Q: What does r²SCAN on r²SCAN+rVV10 geometries give for one triplet O2 molecule in amorphous-phase ZrO2 (remark: not checked against measurements; a learned potential made the glass; the search can miss sites where the gas takes an electron or reacts; in some cells the gas is partly an ion, which semilocal DFT favours, or some of the gas's spin passes to the glass)?
A: The solution energy at the most stable site (relative to the free gas, negative if bound, median of 5 cells) is 1.13 eV.

Task: estimate the r²SCAN on r²SCAN+rVV10 geometries result for one Cl2 molecule in amorphous TiSi2O6 (remark: not checked against measurements; a learned potential made the glass; for the intact gas, which may also react with the glass; in some cells counted from a lower form of the glass).
Answer: solution energy at the most stable site (relative to the free gas, negative if bound, median of 5 cells) -0.11 eV

Task: estimate the r²SCAN on r²SCAN+rVV10 geometries result for one Ar atom in amorphous-phase MgSiO3 (remark: not checked against measurements; a learned potential made the glass).
Answer: solution energy at the most stable site (relative to the free gas, negative if bound, median of 5 cells) 0.53 eV

Task: estimate the rev-vdW-DF2 on r²SCAN+rVV10 geometries result for one Ne atom in amorphous InGaZnO4 (remark: not checked against measurements; a learned potential made the glass).
Answer: solution energy at the most stable site (relative to the free gas, negative if bound, median of 5 cells) 0.69 eV